First-principles data

crystal	system	functional	remark	result
gaseous Cu(P(CH3)3)Cp	10 Pa in N₂ carrier gas at 100 Pa	unimolecular rate theory on CCSD(T)//PBE0-D3(BJ)	the same calculation in ωB97M-V missed its lab check on main-group rates	log10 of an upper bound on the total one-step unimolecular decomposition rate in s⁻¹ at 100 °C -15.0; log10 of an upper bound on the total one-step unimolecular decomposition rate in s⁻¹ at 200 °C -8.1; log10 of an upper bound on the total one-step unimolecular decomposition rate in s⁻¹ at 300 °C -3.6; log10 of an upper bound on the total one-step unimolecular decomposition rate in s⁻¹ at 400 °C -0.4; temperature at which the maximum estimate of the total one-step unimolecular dissociation rate reaches 0.01 s⁻¹ 345 °C
gaseous cyclo[C(CO)CHCHCHCH]	10 Pa in N₂ carrier gas at 100 Pa	unimolecular rate theory on CCSD(T)//PBE0-D3(BJ)	the same calculation in ωB97M-V missed its lab check on main-group rates; faster routes may be missing; the fastest channel needs a change of spin, so may be far slower	log10 of an upper bound on the total one-step unimolecular decomposition rate in s⁻¹ at 100 °C -22.0; log10 of an upper bound on the total one-step unimolecular decomposition rate in s⁻¹ at 200 °C -13.5; log10 of an upper bound on the total one-step unimolecular decomposition rate in s⁻¹ at 300 °C -7.9; log10 of an upper bound on the total one-step unimolecular decomposition rate in s⁻¹ at 400 °C -4.0; temperature at which the maximum estimate of the total one-step unimolecular dissociation rate reaches 0.01 s⁻¹ 470 °C
gaseous Pt(CH3)3Cp	10 Pa in N₂ carrier gas at 100 Pa	unimolecular rate theory on ωB97M-V//PBE0-D3(BJ)	this method missed its lab check on main-group rates; faster routes may be missing	log10 of an upper bound on the total one-step unimolecular decomposition rate in s⁻¹ at 300 °C -0.8; log10 of an upper bound on the total one-step unimolecular decomposition rate in s⁻¹ at 400 °C 2.1